rev-vdW-DF2 run on Hf₃ZrS₈ (C2/m), +1% [001] uniaxial strain (remark: doubtful) finished: electron effective mass m* = 0.57 mₑ
GGA-PBE run on InAsF₄ (Cmmm) finished: electron effective mass m* = 0.68 mₑ
GGA-PBEsol run on Ba₂SrTi₃O₉ (P4/mmm), uniaxially strained by -4.5% along [100], zero transverse strain finished: electron effective mass m* = 0.55 mₑ
rev-vdW-DF2 run on Ge₂As₂Te₅ (P3̄m1), +0.8% isotropic strain within the (0001) plane (remark: doubtful: the gap is so narrow that the bands may be inverted) finished: electron effective mass m* = 0.06 mₑ
GGA-PBEsol run on TiSiC₂ (P4̄m2) finished: electron effective mass m* = 0.50 mₑ
GGA-PBE run on monoclinic Na₂CO₃ finished: electron effective mass m* = 0.61 mₑ
GLLB-SC run on Ga5AlP6 (Cm), -2% biaxial strain in the (001) plane (remark: doubtful) finished: electron effective mass m* = 0.37 mₑ
r²SCAN run on AgGaSeS (I212121), -1% biaxial strain in the (001) plane finished: electron effective mass m* = 0.14 mₑ